Calculated properties

Crystal, Case, Theory, Remark, Result
polar Pca2₁ phase of HfO2 with 6.25 cat.% Yb and compensating vacancies on 1.56% of O sites, "cell and ions relaxed to zero stress, single Hf30Yb2O63 SQS cell, single-domain state, 1 along the long axis, 3 along P measured from the fluorite phase", DFT (PBEsol), not checked against measurements, "piezoelectric charge coefficient (d33) -1.9 pm/V; piezoelectric charge coefficient (d31) -2.1 pm/V; piezoelectric charge coefficient (d32) -2.0 pm/V; piezoelectric charge coefficient (d15) -2.2 pm/V; piezoelectric charge coefficient (d24) 7.6 pm/V; d33,f of a substrate-clamped film along the c axis -3.23 pm/V"
"wurtzite AlN with Mg on 25% of the cation sites and Zr on 25% of the cation sites, with the dopants filling adjacent basal planes in turn", "stress-free, Al24Mg12Zr12N48 cell, single domain", r2SCAN+rVV10, this method missed its lab check, "piezoelectric charge coefficient (d33) 11.5 pm/V; piezoelectric charge coefficient (d31) -4.9 pm/V; piezoelectric charge coefficient (d15) -7.6 pm/V; d33,f of a substrate-clamped film along the c axis 6.57 pm/V"
Pca2₁ ZrO2 with Ge on 3.12% and Ti on 3.12% of the cation sites, "cell and ions relaxed to zero stress, single Zr30GeTiO64 SQS cell, single-domain state, 1 along the long axis, 3 along P measured from the fluorite phase", HSE06 hybrid DFT, not checked against measurements, "piezoelectric charge coefficient (d33) -1.8 pm/V; piezoelectric charge coefficient (d31) -9.1 pm/V; piezoelectric charge coefficient (d32) -2.4 pm/V; piezoelectric charge coefficient (d15) -9.3 pm/V; piezoelectric charge coefficient (d24) 9.7 pm/V; d33,f of a substrate-clamped film along the c axis -4.35 pm/V"
polar orthorhombic (space group No. 29) Hf0.5Zr0.5O2 co-substituted with Al (3.12% of cation sites) and Ga (3.12% of cation sites) plus compensating O-site vacancies (1.56% of O sites), "cell and ions relaxed to zero stress, single Hf15Zr15AlGaO63 SQS cell, single-domain state, 1 along the long axis, 3 along P measured from the fluorite phase", r2SCAN meta-GGA, not checked against measurements, "piezoelectric charge coefficient (d33) -1.2 pm/V; piezoelectric charge coefficient (d31) -5.1 pm/V; piezoelectric charge coefficient (d32) -2.4 pm/V; piezoelectric charge coefficient (d15) -5.3 pm/V; piezoelectric charge coefficient (d24) 14.7 pm/V; d33,f of a substrate-clamped film along the c axis -3.17 pm/V"
polar Pca2₁ phase of Hf0.5Zr0.5O2 with 9.38 cat.% Mg and compensating vacancies on 4.69% of O sites, "cell and ions relaxed to zero stress, single Zr15Hf14Mg3O61 SQS cell, single-domain state, 1 along the long axis, 3 along P measured from the fluorite phase", r2SCAN meta-GGA, not checked against measurements, "piezoelectric charge coefficient (d33) -1.3 pm/V; piezoelectric charge coefficient (d31) 1.6 pm/V; piezoelectric charge coefficient (d32) -2.5 pm/V; piezoelectric charge coefficient (d15) 3.1 pm/V; piezoelectric charge coefficient (d24) 15.3 pm/V; d33,f of a substrate-clamped film along the c axis -1.76 pm/V"
w-Al0.75Sc0.25N:Ga with Ga at 8.33% of cation sites, "zero external stress, random alloy modelled by one Al32Sc12Ga4N48 SQS, no domain walls", DFT-LDA, the same calculation in r2SCAN+rVV10 missed its lab check, "piezoelectric charge coefficient (d33) 16.8 pm/V; piezoelectric charge coefficient (d31) -6.3 pm/V; piezoelectric charge coefficient (d15) -3.0 pm/V; d33,f of a substrate-clamped film along the c axis 9.72 pm/V"
polar orthorhombic (space group No. 29) HfO2 co-substituted with Gd (12.5% of cation sites) and Ti (6.25% of cation sites) plus compensating O-site vacancies (3.12% of O sites), "cell and ions relaxed to zero stress, single Hf26Gd4Ti2O62 SQS cell, single-domain state, 1 along the long axis, 3 along P measured from the fluorite phase", r2SCAN+rVV10, not checked against measurements; the polar phase is strongly distorted, "piezoelectric charge coefficient (d33) -1.2 pm/V; piezoelectric charge coefficient (d31) -1.1 pm/V; piezoelectric charge coefficient (d32) -0.7 pm/V; piezoelectric charge coefficient (d15) 0.6 pm/V; piezoelectric charge coefficient (d24) 8.5 pm/V; d33,f of a substrate-clamped film along the c axis -1.75 pm/V"
polar o-phase of Hf0.5Zr0.5O2 (Pca2_1) with Ge substituting 3.12% of the cations and 3.12% of the O sites left vacant without charge compensation, "cell and ions relaxed to zero stress, single Zr16Hf15GeO62 SQS cell, single-domain state, 1 along the long axis, 3 along P measured from the fluorite phase", r2SCAN+rVV10, not checked against measurements, "piezoelectric charge coefficient (d33) -2.6 pm/V; piezoelectric charge coefficient (d31) -2.3 pm/V; piezoelectric charge coefficient (d32) -3.2 pm/V; piezoelectric charge coefficient (d15) -2.6 pm/V; piezoelectric charge coefficient (d24) 7.7 pm/V; d33,f of a substrate-clamped film along the c axis -4.35 pm/V"
wurtzite Al0.75Sc0.25N with 8.33% Mg and 8.33% Si on the cation sublattice, "zero external stress, random alloy modelled by one Al28Sc12Si4Mg4N48 SQS, no domain walls", r2SCAN+rVV10, this method missed its lab check, "piezoelectric charge coefficient (d33) 15.6 pm/V; piezoelectric charge coefficient (d31) -5.7 pm/V; piezoelectric charge coefficient (d15) -2.8 pm/V; d33,f of a substrate-clamped film along the c axis 9.53 pm/V"
polar o-phase of ZrO2 (Pca2_1) with Sn substituting 6.25% of the cations and 3.12% of the O sites left vacant without charge compensation, "cell and ions relaxed to zero stress, single Zr30Sn2O62 SQS cell, single-domain state, 1 along the long axis, 3 along P measured from the fluorite phase", DFT-LDA, not checked against measurements, "piezoelectric charge coefficient (d33) -2.7 pm/V; piezoelectric charge coefficient (d31) -1.2 pm/V; piezoelectric charge coefficient (d32) -4.3 pm/V; piezoelectric charge coefficient (d15) -2.8 pm/V; piezoelectric charge coefficient (d24) 9.4 pm/V; d33,f of a substrate-clamped film along the c axis -4.56 pm/V"
wurtzite AlN with 12.5% Mg and 12.5% Si on the cation sublattice, "zero external stress, random alloy modelled by one Al36Mg6Si6N48 SQS, no domain walls", DFT (PBEsol), the same calculation in r2SCAN+rVV10 missed its lab check, "piezoelectric charge coefficient (d33) 6.5 pm/V; piezoelectric charge coefficient (d31) -2.7 pm/V; piezoelectric charge coefficient (d15) -3.3 pm/V; d33,f of a substrate-clamped film along the c axis 4.78 pm/V"
wurtzite GaN with Sc on 41.7% of the cation sites, "stress-free, one quasi-random Ga28Sc20N48 cell, single domain", HSE06 hybrid DFT, the same calculation in r2SCAN+rVV10 missed its lab check, "piezoelectric charge coefficient (d33) 16.5 pm/V; piezoelectric charge coefficient (d31) -6.2 pm/V; piezoelectric charge coefficient (d15) -2.8 pm/V; d33,f of a substrate-clamped film along the c axis 8.95 pm/V"